| formula | space group | case | theory | remark | result |
|---|---|---|---|---|---|
| gas-phase reaction HfCl4 + SiH(NH2)3 → HfHCl3 + SiCl(NH2)3 | - | second reactant: a molecular model of a hydride on nitride; surface modeled: silicon nitride | transition-state theory with Eckart tunneling on PBE0-D3(BJ)//ωB97X-D3(BJ) | not checked against measurements; in ωB97M-V at 300 °C it's limited by the products' separation, so only an upper bound; the pair has a much lower bound form, so the molecule may stay on the site instead; another of the model's groups binds in the highest saddle, which may lie too low; a lower saddle may exist; overstated, as the saddle lies below the reactants; the pair may be trapped as a complex | log10 of the high-pressure-limit rate constant (cm³ molecule⁻¹ s⁻¹) at 100 °C -20.5; log10 of the high-pressure-limit rate constant (cm³ molecule⁻¹ s⁻¹) at 200 °C -18.0; log10 of the high-pressure-limit rate constant (cm³ molecule⁻¹ s⁻¹) at 300 °C -16.3; log10 of the high-pressure-limit rate constant (cm³ molecule⁻¹ s⁻¹) at 400 °C -15.6 |
| monoclinic InGaZnO₄ | P2/m | Al_Ga–Vac_O, cation-ordered structure, O site coordinated by 1 Ga + 3 In, average distance 2.15 Å, total magnetic moment 1 μB for q = +1 and 0 μB for q = 0, metastable configuration for q = 0 | r2SCAN | one charge is never the lowest (negative U); the pair isn't bound at some charges; one charge would lose its carrier to a band | offset ΔQ of the potential energy curve minima for charge states +1 and 0 3.58 amu^½ Å; maximum atomic displacement between charge states +1 and 0 0.19 angstrom |
| (101)-oriented alpha-cristobalite SiO₂ with 4.9 Q3 Si-OH surface sites per nm² | - | band of the bend of OH bonded to Si (mixed with the Si-O stretch of OH bonded to Si; the lower in wavenumber of 2 such; one mode per cell) at the reacting site after the step Hf-O-H* + SiCl4 → Hf-O-SiCl3* + HCl (earlier: HfCl4 binds at O-H and loses Cl as HCl, then H2O replaces the grafted group's Cl with OH, releasing HCl (three times)), supercell cross-section 1.6 nm² | r2SCAN+rVV10 | such values missed their lab check in r2SCAN+rVV10; the product may have lower forms | harmonic vibrational frequency 888 1/cm |
| non-polar Pbcn phase of HfO₂ with 6.25% of the cations replaced by Ce | - | lattice-matched to the polar phase's (111) plane under +3% biaxial strain, own minimum-energy orientation, cation disorder from a single Hf₃₀Ce₂O₆₄ SQS | HSE06 on r2SCAN+rVV10 geometries | not checked against measurements | calculated electronic band gap (counting any defect levels) 4.16 eV |
| layer of C adatoms on the (111) surface of Ni | - | cell cross-section 0.85 nm^2 | RPBE//rev-vdW-DF2 | not checked against measurements; the surface itself rearranges; may be far too high, as forms that rebuild the surface were set aside; the thin slab's top layer has slid | mean energy of formation per adsorbate from CH₄(g) and H₂(g) at 13.0 per nm² 2.24 eV |
| hydroxylated monoclinic HfO₂(1̄11) with 2.3 × 10¹⁴ terminal and 2.3 × 10¹⁴ bridging OH cm⁻², after adsorbing 6.1 × 10¹⁴ HF cm⁻² | - | 1.31 nm^2 surface supercell | r2SCAN+rVV10 | a rebuilt layer, which a real surface needn't reach; from a provisional projection | mean ICOHP for H-O pairs where the added H binds to 1 O -9.03 eV; average H–O ICOBI of added H atoms coordinated to 1 O 0.72 |
| c-Si | - | Mg_Si, charge -1, spin 1/2, about C3v symmetry, nucleus: Si with 4 Si at 2.32 to 2.36 Å, 2.32 Å from the atom with the most spin, mean of 3 alike | HSE06 | rough, as it's sensitive to the k-mesh; the isotropic part lacks core polarization | ²⁹Si a_iso 5.88 MHz; axial spin-dipolar term b of the ²⁹Si A-tensor (A∥ = a_iso + 2b) -2.31 MHz |
| Σ43 (335)[1-10] symmetric tilt grain boundary in fluorite NiSi2 | - | - | PBEsol | not checked against measurements | work of separation per unit area 1.97 J/m^2 |
| amorphous Si₃N₄, surface groups: 4.3 NH₂/nm² + 4.3 NH/nm² | - | reaction APTES → SiC9H23NO3* (in which the surface's N-Si bond parts; APTES = (3-aminopropyl)triethoxysilane), simulation cell cross-section 1.16 nm² | r2SCAN+rVV10 | this method missed its lab check on barriers; its edge-sharing tetrahedra may be unusually reactive; one patch of a glass that a learned potential made; the slab has a lower form | transition-state level, with the zero of energy at the separated reactants 0.12 eV |
| a free-standing (110) film of 5 cation layers cut from α-PbO2-type (Pbcn) TiO2 | - | indexed on a 4.5 × 5.5 × 4.9 Å cell, bare | one-shot HSE06 on r2SCAN+rVV10 orbitals and geometries | not checked against measurements; these methods wrongly put other TiO2 phases below rutile | energy relative to bulk rutile (P42/mnm) 211.6 meV per cation; energy of the parent bulk crystal relative to bulk rutile (P42/mnm) -8.7 meV per cation |
| bare Mo(110) | - | ordered monolayer of the thiol C18H38S (R-SH → RS* + ½ H2, R = octadecyl), 4.77 molecules per nm², 1 per cell | r2SCAN+rVV10 on rev-vdW-DF2 geometries | not checked against measurements | grafting energy per molecule from the vapour onto the ungrafted surface (favourable when negative) -4.10 eV; Φ_bare 4.76 eV |
| wurtzite GaN | P63mc | interstitial W, net spin 1 μB at charge +1 and 0 μB at charge 0 | HISS | the same atoms are lower as another defect; such values missed their lab check | vertical emission energy for radiative capture of an electron by the defect in charge state +1 0.30 eV; vertical absorption energy for exciting an electron from the defect at charge 0 to the conduction band 1.39 eV; classical (Franck-Condon) emission energy for radiative hole capture at charge 0 2.67 eV; vertical optical ionization energy, hole to the valence band, initial charge state +1 3.76 eV |